{"formula": "In2Al3Sb5", "sg": "Cm", "case": "Sn replacing In (Sn_In), 1 in 6", "xc": "r2SCAN", "substitution energy [eV]": 1.23}
{"formula": "Ga6P5As", "sg": "P31m", "case": "Sn substituting for P (site 2 of 2), 1 in 15", "xc": "PBEsol", "substitution energy [eV]": 2.05}
{"formula": "TiRuFeAl", "sg": "F-43m", "case": "Cu replacing Ru (Cu_Ru), 1 in 8", "xc": "r2SCAN", "remark": "doubtful: it includes the strain energy of another functional's geometry", "substitution energy [eV]": 0.90}
{"formula": "La4InGa2", "sg": "R-3m", "case": "Si replacing In (Si_In), 1 in 4", "xc": "PBEsol", "substitution energy [eV]": -0.07}
{"formula": "β-SeO2", "sg": "Pmc21", "case": "Fe substituting for Se (site 2 of 2), 1 in 8", "xc": "r2SCAN+rVV10", "substitution energy [eV]": -0.41}
{"formula": "W2C (ditungsten carbide)", "sg": "P-31m", "case": "Mg replacing W (Mg_W), 1 in 18", "xc": "PBEsol", "substitution energy [eV]": 0.31}
{"formula": "Pt5InBi", "sg": "P4/mmm", "case": "Sb replacing Bi (Sb_Bi), 1 in 4", "xc": "MS-B86bl", "remark": "doubtful: it includes the strain energy of another functional's geometry", "substitution energy [eV]": -1.01}
{"formula": "Rb2KAs", "sg": "P63/mmc", "case": "P replacing As (P_As), 1 in 8", "xc": "PBEsol", "substitution energy [eV]": 0.41}